formula, symmetry, theory, remark, calculated band gap [eV]
ErSI, Pmmn, DFT-HSE06, 4f levels left out, 3.5